| Formula | System | Theory | Remark | Result |
|---|---|---|---|---|
| Ge vacancy near the Ge/Si(001) interface with the Ge pseudomorphic | 3.6 Å into the Ge from interface 1, at a site bonded to 4 Ge | TASK | one site in one model; one charge is only metastable; the same calculation in HSE06 missed its lab check | 0/-1 CTL with respect to the VBM of Ge -0.03 eV |
| O vacancy with added H and F near the interface of GeO2 on Ge(001) | 0.4 Å into the amorphous GeO2 from interface 1 | DFT-r2SCAN | one site in one model; one charge is only metastable; the same calculation in HSE06 missed its lab check | +2/+1 CTL with respect to the VBM of Ge 0.71 eV; +2/0 CTL with respect to the VBM of Ge -0.24 eV; +1/0 CTL with respect to the VBM of Ge -1.20 eV |
| interstitial H near the interface of Al2O3 on Ge(001) | 0.9 Å into the amorphous Al2O3 from interface 1, the upper (001) face of Ge against Al2O3, bonded to 1 O at charge +1, bonded to 1 O at charge -1 | HISS | one site in one model; includes a wider rearrangement of the stack; the H stays a proton, with its electrons on the stack's own atoms; the same calculation in HSE06 missed its lab check | +1/-1 CTL with respect to the VBM of Ge 0.34 eV |